First-principles data

monoclinic ZrO2 in P21/c, No. 14, substitutional Fe on the Zr site, charge -1, spin 5/2, about C1 symmetry, nucleus: O with 3 Zr at 2.14 to 2.30 Å and 1 Fe at 2.17 Å, 2.17 Å from the atom with the most spin; r2SCAN on HSE06 geometries; nuclear quadrupole coupling constant of ¹⁷O -1.20 MHz; spin density integrated over the atom's Voronoi cell 0.082 electrons
rutile (TiO2), substitutional Fe on the Ti site, charge +1, spin 3/2, about C2v symmetry, nucleus: O with 3 Ti at 1.92 to 2.03 Å, 3.54 Å from the atom with the most spin, mean of 2 alike; PBEsol on HSE06 geometries (remark: this charge is never the stable one; the ground state is unsure; the sign means little, as η is near 1); nuclear quadrupole coupling constant of ¹⁷O -1.19 MHz
sapphire (Al2O3), H interstitial paired with substitutional Ge on the Al site, charge -1, spin 1/2, about C3 symmetry, nucleus: O with 3 Al at 1.83 to 1.91 Å and 1 Ge at 1.95 Å, 1.95 Å from the atom with the most spin, mean of 3 alike; r2SCAN on HSE06 geometries; nuclear quadrupole coupling constant of ¹⁷O 2.49 MHz; spin density integrated over the atom's Voronoi cell 0.065 electrons
bixbyite In2O3 in Ia-3, N on O's site next to Si on In's site, charge +3, spin 1/2, on the In site with 6 O at a mean 2.19 Å, about C1 symmetry, nucleus: O with 1 N at 1.36 Å and 2 In at 2.31 to 2.35 Å, 1.36 Å from the atom with the most spin; r2SCAN on HSE06 geometries; nuclear quadrupole coupling constant of ¹⁷O -11.4 MHz; spin density integrated over the atom's Voronoi cell 0.197 electrons
rutile SnO2, O-site vacancy paired with substitutional N on the O site, charge +2, spin 1/2, about C2v symmetry, nucleus: O with 3 Sn at 2.02 to 2.09 Å, 4.05 Å from the atom with the most spin, mean of 2 alike; r2SCAN on HSE06 geometries; nuclear quadrupole coupling constant of ¹⁷O 6.87 MHz; spin density integrated over the atom's Voronoi cell 0.001 electrons
α-quartz SiO2, H interstitial paired with a F interstitial, charge +1, spin 1/2, about C1 symmetry, nucleus: O with 2 Si at 1.62 Å, 2.86 Å from the atom with the most spin; r2SCAN on HSE06 geometries (remark: HSE06, which gave the structure, may spread the hole too far); nuclear quadrupole coupling constant of ¹⁷O -5.11 MHz; spin density integrated over the atom's Voronoi cell 0.019 electrons
HfSiO4 in I41/amd, N on O's site next to interstitial H, charge +1, spin 1/2, about C1 symmetry, nucleus: O with 1 Si at 1.64 Å and 2 Hf at 2.12 to 2.31 Å, 2.77 Å from the atom with the most spin; DD-PBE0 on HSE06 geometries (remark: this charge is never the stable one; the sign means little, as η is near 1); nuclear quadrupole coupling constant of ¹⁷O -2.98 MHz
baddeleyite-type HfO2, substitutional Mo on the Hf site, charge 0, spin 1, about C1 symmetry, nucleus: O with 2 Hf at 2.04 to 2.11 Å and 1 Mo at 2.05 Å, 2.05 Å from the atom with the most spin; r2SCAN on HSE06 geometries; nuclear quadrupole coupling constant of ¹⁷O -2.85 MHz; spin density integrated over the atom's Voronoi cell 0.081 electrons
O1 Zn1, substitutional Ag on the Zn site, charge 0, spin 1/2, about C3v symmetry, nucleus: O with 4 Zn at 1.98 to 2.00 Å, 3.17 Å from the atom with the most spin; r2SCAN on HSE06 geometries; nuclear quadrupole coupling constant of ¹⁷O 0.15 MHz; spin density integrated over the atom's Voronoi cell 0.004 electrons
ordered Hf0.5Zr0.5O2 in Pc, No. 7, O-site vacancy paired with an O-site vacancy, polar orthorhombic phase, Hf and Zr in alternate (001) planes, charge +1, spin 1/2, on the O site with 1 Hf and 2 Zr at a mean 2.11 Å and the O site with 2 Hf and 2 Zr at a mean 2.19 Å, about C1 symmetry, nucleus: O with 2 Zr at 2.11 to 2.24 Å and 2 Hf at 2.20 to 2.24 Å, 4.54 Å from the atom with the most spin; r2SCAN on HSE06 geometries; nuclear quadrupole coupling constant of ¹⁷O -0.74 MHz; spin density integrated over the atom's Voronoi cell 0.053 electrons
Si2N2O in Cmc21, F on O's site next to a vacancy of Si, charge -2, spin 1/2, about C1 symmetry, nucleus: O with 2 Si at 1.61 to 1.63 Å, 2.78 Å from the atom with the most spin; r2SCAN on HSE06 geometries; nuclear quadrupole coupling constant of ¹⁷O -5.16 MHz; spin density integrated over the atom's Voronoi cell -0.001 electrons
β-Ga2O3, substitutional Na on the Ga site, charge -1, spin 1/2, on the Ga site with 6 O at a mean 2.00 Å, about C1 symmetry, nucleus: O with 3 Ga at 1.84 to 1.97 Å, 2.8 Å from the atom with the most spin; r2SCAN on HSE06 geometries; nuclear quadrupole coupling constant of ¹⁷O 3.66 MHz; spin density integrated over the atom's Voronoi cell 0.083 electrons
β-Si3N4 in P63/m, O on N's site next to a vacancy of N, charge +1, spin 1/2, on the N site with 3 Si at a mean 1.73 Å and the N site with 3 Si at a mean 1.74 Å, about Cs symmetry, nucleus: O with 2 Si at 1.68 Å, part of the defect, 2.38 Å from the atom with the most spin; r2SCAN on HSE06 geometries (remark: this charge is never the stable one); nuclear quadrupole coupling constant of ¹⁷O 5.00 MHz; spin density integrated over the atom's Voronoi cell 0.037 electrons
hexagonal La2O3 in P-3m1, interstitial O, charge +1, spin 1/2, about Ci symmetry, nucleus: O with 1 O at 1.32 Å and 3 La at 2.55 to 2.60 Å, part of the defect and with the most spin, mean of 2 alike; DFT-HSE06 (remark: this charge is never the stable one; the sign means little, as η is near 1); nuclear quadrupole coupling constant of ¹⁷O 14.8 MHz; asymmetry parameter of the electric-field-gradient (EFG) tensor 0.92
Mg1 O1, O-site vacancy paired with an O-site vacancy, charge +1, spin 1/2, about D2h symmetry, nucleus: O with 6 Mg at 2.09 to 2.12 Å, 3.7 Å from the atom with the most spin, mean of 4 alike; r2SCAN on HSE06 geometries; nuclear quadrupole coupling constant of ¹⁷O 0.16 MHz; spin density integrated over the atom's Voronoi cell 0.001 electrons
Ga1 In1 O4 Zn1 in P2/m, No. 10, substitutional N on the O site paired with substitutional Li on the Zn site, Ga and Zn ordered in rows, charge +1, spin 1/2, on the O site with 2 Ga and 2 Zn at a mean 2.03 Å, about C1 symmetry, nucleus: O with 2 Ga at 1.89 to 1.90 Å, 1 Li at 2.00 Å and 1 Zn at 2.21 Å, 3.35 Å from the atom with the most spin; r2SCAN on HSE06 geometries (remark: this charge is never the stable one); nuclear quadrupole coupling constant of ¹⁷O 4.42 MHz; spin density integrated over the atom's Voronoi cell 0.021 electrons
rutile GeO2 in P42/mnm, Al on Ge's site, charge 0, spin 1/2, about Cs symmetry, nucleus: O with 1 Al at 1.97 Å and 2 Ge at 1.98 to 2.02 Å, with the most spin; r2SCAN on HSE06 geometries; nuclear quadrupole coupling constant of ¹⁷O -3.12 MHz; spin density integrated over the atom's Voronoi cell 0.451 electrons